DFT results

| Compound | System | Method | Remark | Result |
|---|---|---|---|---|
| amorphous In-Ga-Zn-O (In:Ga:Zn = 1:1:4) | H atom (neighbours Zn at 1.68 Å (which has 3 O), Zn at 1.70 Å (3 O); nearest O at 2.22 and 2.37 Å; H at 2.27 Å) at an O vacancy holding two H (charge +1; as two H on metals; the missing O was bonded to 1 In and 3 Zn; nearest metals Zn at 1.8 Å, Zn at 1.9 Å, Zn at 2.1 Å, In at 2.6 Å and Ga at 3.2 Å) | HSE06 on r2SCAN geometries | a learned potential made the glass; this form is never the stable one in HSE06 | s-orbital spin population in the atom's PAW sphere 0.168 electrons |
| amorphous In-Ga-Zn oxide (In:Ga:Zn = 3:2:1) | In atom (neighbours O at 2.16, 2.17, 2.18, 2.20, 2.22 and 2.31 Å; nearest metal Zn at 3.20 Å; 4.37 Å from the defect) at an O vacancy (charge +1; the missing O was bonded to 2 In and 1 Ga; nearest metals In at 1.8 Å, In at 2.1 Å, Ga at 2.3 Å, In at 3.0 Å and Ga at 3.4 Å) | HSE06 on r2SCAN geometries | a learned potential made the glass; it may ionize in a larger cell; this form is never the stable one in HSE06 | s-orbital spin population in the atom's PAW sphere 0.003 electrons; p-projected spin density integrated over the atomic PAW sphere 0.000 electrons; atomic d spin population ρd within the PAW radius 0.000 electrons |
| amorphous In-Ga-Zn-O (In:Ga:Zn = 1:2:1) | Ga atom (neighbours O at 1.87, 1.91 and 1.92 Å; nearest metal Zn at 2.99 Å; 1.64 Å from the defect) with the most spin in its sphere at an O vacancy (charge +1; the missing O was bonded to 2 Ga and 1 Zn; nearest metals Ga at 1.6 Å, Zn at 2.6 Å, Ga at 2.7 Å, Ga at 2.9 Å and Ga at 3.1 Å) | LAK on r2SCAN geometries | a learned potential made the glass; this form is never the stable one in HSE06 | s-orbital spin population in the atom's PAW sphere 0.165 electrons; p-projected spin density integrated over the atomic PAW sphere 0.115 electrons; atomic d spin population ρd within the PAW radius 0.004 electrons |
| amorphous Ga-Zn-O with Ga:Zn = 5:1 | O atom (neighbours Ga at 1.97 Å (which has 5 O), Ga at 1.97 Å (5 O), Ga at 2.03 Å (4 O), Zn at 2.14 Å (5 O); 2.9 Å from the defect) at an O vacancy (charge +1; the missing O was bonded to 2 Ga and 2 Zn; nearest metals Ga at 2.0 Å, Ga at 2.1 Å, Zn at 2.5 Å, Zn at 2.7 Å and Ga at 3.1 Å) | LAK on r2SCAN geometries | a learned potential made the glass; this form is never the stable one in HSE06 | s-orbital spin population in the atom's PAW sphere 0.012 electrons; p-projected spin density integrated over the atomic PAW sphere 0.059 electrons |
| amorphous In-Ga-Zn-O (In:Ga:Zn = 1:1:2) | H atom (neighbours Zn at 1.65 Å (which has 3 O), Zn at 2.11 Å (4 O); nearest O at 2.37 and 2.55 Å) with the most spin in its sphere at interstitial H (charge 0; as H on metal; nearest metals Zn at 1.6 Å, Zn at 2.1 Å, Zn at 2.8 Å, Zn at 3.2 Å and In at 3.3 Å) | HSE06 on r2SCAN geometries | a learned potential made the glass; the structure isn't a minimum in HSE06; this form is never the stable one in HSE06 | s-orbital spin population in the atom's PAW sphere 0.228 electrons |
| amorphous In-Ga-Zn-O (In:Ga:Zn = 1:4:1) | O atom (neighbours Zn at 1.89 Å (which has 4 O), Ga at 2.03 Å (5 O), Ga at 2.29 Å (5 O); H at 0.995 Å; 1.0 Å from the defect) at interstitial H (charge 0; as a hydroxyl; nearest metals Ga at 2.1 Å, Ga at 2.4 Å, Zn at 2.4 Å, Ga at 2.6 Å and Ga at 3.3 Å) | LAK on r2SCAN geometries | a learned potential made the glass; it may ionize in a larger cell; this form is never the stable one in HSE06 | s-orbital spin population in the atom's PAW sphere 0.008 electrons; p-projected spin density integrated over the atomic PAW sphere 0.066 electrons |
| amorphous Ga-Zn-O with Ga:Zn = 1:5 | Zn atom (neighbours O at 1.92, 1.92 and 2.01 Å; nearest metal Zn at 2.53 Å; 2.18 Å from the defect) at an O vacancy (charge +1; the missing O was bonded to 5 Zn; nearest metals Zn at 2.2 Å, Zn at 2.2 Å, Zn at 2.3 Å, Zn at 2.4 Å and Zn at 2.7 Å) | DFT-r2SCAN | a learned potential made the glass; it may ionize in a larger cell; this form is never the stable one in HSE06 | s-orbital spin population in the atom's PAW sphere 0.032 electrons; p-projected spin density integrated over the atomic PAW sphere 0.037 electrons; atomic d spin population ρd within the PAW radius 0.017 electrons |
| amorphous In-Ga-Zn oxide (In:Ga:Zn = 10:1:1) | Ga atom (neighbours O at 1.81, 1.85 and 1.91 Å; nearest metal In at 3.09 Å; 2.0 Å from the defect) with the most spin in its sphere at an O vacancy (charge +1; the missing O was bonded to 2 In and 1 Ga; nearest metals Ga at 2.0 Å, In at 2.3 Å, In at 2.7 Å, Zn at 3.6 Å and Ga at 3.8 Å) | HSE06 on r2SCAN geometries | a learned potential made the glass; this form is never the stable one in HSE06 | s-orbital spin population in the atom's PAW sphere 0.093 electrons; p-projected spin density integrated over the atomic PAW sphere 0.098 electrons; atomic d spin population ρd within the PAW radius 0.009 electrons |
| amorphous In-Zn-O with In:Zn = 1:3 | O atom (neighbours Zn at 1.98 Å (which has 4 O), Zn at 2.07 Å (5 O), Zn at 2.08 Å (4 O), In at 2.22 Å (5 O); H at 2.21 Å; 2.21 Å from the defect) at interstitial H (charge 0; as H on metal; nearest metals Zn at 1.7 Å, Zn at 2.0 Å, Zn at 2.2 Å, Zn at 2.7 Å and Zn at 2.8 Å) | HSE06 on r2SCAN geometries | a learned potential made the glass; the structure isn't a minimum in HSE06; this form is never the stable one in HSE06 | s-orbital spin population in the atom's PAW sphere 0.008 electrons; p-projected spin density integrated over the atomic PAW sphere 0.155 electrons |
| low-density non-crystalline InGaZnO4 (mass density 5.53 g/cm³) | Ga atom (neighbours O at 1.82, 1.86 and 1.88 Å; nearest metal In at 2.97 Å; 3.99 Å from the defect) with the most spin in its sphere at an O vacancy (charge +1; the missing O was bonded to 1 Ga and 2 Zn; nearest metals Ga at 1.8 Å, Zn at 1.9 Å, Zn at 2.2 Å, Zn at 3.2 Å and Zn at 3.5 Å) | HSE06 on r2SCAN geometries | a learned potential made the glass; this form is never the stable one in HSE06 | s-orbital spin population in the atom's PAW sphere 0.088 electrons; p-projected spin density integrated over the atomic PAW sphere 0.092 electrons; atomic d spin population ρd within the PAW radius 0.015 electrons |
| amorphous In-Ga-Zn-O (In:Ga:Zn = 2:1:1) | Zn atom (neighbours O at 1.96, 1.97, 2.00 and 2.04 Å; nearest metal Zn at 2.71 Å; 4.6 Å from the defect) at an O vacancy (charge +1; the missing O was bonded to 2 In and 1 Ga; nearest metals In at 1.9 Å, Ga at 2.2 Å, In at 2.2 Å, Zn at 3.8 Å and In at 3.9 Å) | HSE06 on r2SCAN geometries | a learned potential made the glass; this form is never the stable one in HSE06 | s-orbital spin population in the atom's PAW sphere 0.001 electrons; p-projected spin density integrated over the atomic PAW sphere 0.002 electrons; atomic d spin population ρd within the PAW radius 0.001 electrons |
| amorphous In-Ga oxide (In:Ga = 1:1) | In atom (neighbours O at 2.15, 2.16, 2.19, 2.22 and 2.25 Å; nearest metal Ga at 3.20 Å; 4.97 Å from the defect) at an O vacancy (charge +1; the missing O was bonded to 2 In and 1 Ga; nearest metals In at 1.9 Å, In at 2.0 Å, Ga at 2.3 Å, Ga at 3.6 Å and Ga at 3.6 Å) | LAK on r2SCAN geometries | a learned potential made the glass; this form is never the stable one in HSE06 | s-orbital spin population in the atom's PAW sphere 0.003 electrons; p-projected spin density integrated over the atomic PAW sphere 0.001 electrons; atomic d spin population ρd within the PAW radius 0.000 electrons |